Simulation summary

silicon dioxide (SiO₂), recoiling O atom, low-quartz structure, struck atom bound to 2 Si, 0 K box of 180 atoms, launched with 20.6 eV of kinetic energy ca. 3° off the [000-1] direction and 45° off a direct hit on a bonded atom, Si lying 1.1 Å ahead at a lateral offset of 1.2 Å, one simulation; r²SCAN (remark: not checked against measurements); potential energy over the perfect crystal's (at the trajectory's highest frame): 16.55 eV
the gas-phase dissociative ionization e⁻ + SiH2I2 → SiH2I⁺ + I + 2 e⁻; r2SCAN-D4//ωB97X-D3(BJ) (remark: not checked against measurements); thermochemical threshold energy at 0 K: 10.76 eV
SiBr₂CH₃(ads) → SiBrCH₃(ads) + Br(ads) on Si-terminated NbSi₂(10-12); rev-vdW-DF2 (remark: this method missed its lab check; no saddle, as the path falls straight to the products); energy of the proposed path's top above the adsorbed reactant: 0.08 eV
gaseous Ti(NMe2)(OH)2⁻, singlet, anion of: (dimethylamido)dihydroxotitanium; ωB97X-D3(BJ) (remark: a ground state's spin is unsure); Hirshfeld charge on the Ti atom: 0.06 e; Hirshfeld charge on the dimethylamido ligand: -0.36 e; Hirshfeld charge on each hydroxo ligand: -0.35 e
a-InGaZnO (In:Ga:Zn = 1:1:2), O atom (neighbours Zn at 1.94 Å (which has 4 O), Ga at 1.98 Å (4 O), In at 2.24 Å (5 O), In at 2.32 Å (6 O); 2.32 Å from the defect) at an O vacancy (charge +2; the missing O was bonded to 2 Ga and 1 Zn; nearest metals Ga at 2.1 Å, Zn at 2.4 Å, Zn at 3.1 Å, Ga at 3.2 Å and Zn at 3.5 Å), 1 eV smearing, energy calibration from the experimental ZnO peak position; r2SCAN with half a core hole (remark: not checked against measurements; a learned potential made the glass); peak cross-section of the O K-edge absorption (1st of 2 peaks): 1.73 Mb; peak cross-section of the O K-edge absorption (2nd of 2 peaks): 0.75 Mb
unsupported 6-cation-layer (001) slab cleaved from ferroelectric o-HfO₂ (Pca21), polar axis c, 1×2 cell, with 2 × (OH⁻ added on the positive face and H⁺ added on the negative face), doped with 1 Al for Hf and 1 F for O per 52 Å² cell, dopants in the middle layers; r2SCAN+rVV10 (remark: not checked against measurements); mean effective coordination number of Al: 5.9; mean bond length of Al: 1.929 Å; mean Bader charge of Al: 2.53 e; mean number of cations bound to F: 3; mean bond length of F: 2.250 Å; mean Bader charge of F: -0.85 e
first transition state in the aqueous cleavage of the Si-O bond of Si(CH3)3-OSi(OH)3 (a cluster model of a silylated oxide or low-k film) by F⁻, 3 further explicit waters, etchant at 1 mol/L, associative path; at this point: Si-F forms; B3LYP-D4/C-PCM; Si-O distance (bond to the leaving group): 1.783 Å; magnitude of the imaginary frequency: 106 cm-1; Si-F distance (forming bond): 2.186 Å; angle between the forming bond and the bond to the leaving group: 172 degrees
a Si dangling bond (backed by two Si and one O) near the interface of HfO2/SiO2 on Si(001), 0.6 Å into the Si from interface 1, the upper (001) face of Si against SiO2, total charge 0, reaction: Si-H + HF → Si-F + H2; r²SCAN (remark: one path at one site in one model; not checked against measurements); forward barrier: 0.76 eV; reverse barrier: 2.70 eV; reaction energy (final less initial state): -1.95 eV
Zr-for-Hf substitution at the (010)-plane 180° ferroelectric domain wall in o-phase (Pca2_1) Hf₀.₅Zr₀.₅O₂, wall preserving the tetragonal pattern and polar-layer registry, alternating cation layers stacked along c, defect of charge 0 at (0, 0, 0) in the nonpolar parent cell, one per 53 Å² of wall; r2SCAN on r2SCAN+rVV10 geometries (remark: not checked against measurements); binding energy to the wall (positive if they attract): 0.023 eV; size of its energy difference between the two domains: 0.000 eV
the reaction Al(EtCp)(CH3)* → Al(CH3)* + (EtCp)* on NiAl(110); non-spin-polarized r2SCAN+rVV10//rev-vdW-DF2 (remark: the same calculation in rev-vdW-DF2 missed its lab check; these minima needn't be the lowest); forward barrier from the local minimum just before the transition state: 0.278 eV; reverse barrier from the local minimum just after the transition state: 0.337 eV
0.25 ML O(hcp)/Ru(0001)-(2×2), C atom (in C7H9; bonded to 2 H and 2 C) of the adsorbed product of the step Ru(EtCp)2 → Ru(EtCp)* + EtCp*, adsorbed at a surface density of 0.99 × 10¹⁴ per cm²; PBEsol ΔSCF on r2SCAN+rVV10 geometries (remark: its lab check passed, but had no case like this; the product may have lower forms); core-level C 1s binding energy (from the Fermi level, calibrated to one measured line): 284.80 eV
the gas-phase dissociative ionization e⁻ + phenol → C6H5O (SMILES Oc1[c]cccc1) + H⁺ + 2 e⁻; r2SCAN-D4//ωB97X-D3(BJ); thermochemical threshold energy at 0 K: 18.18 eV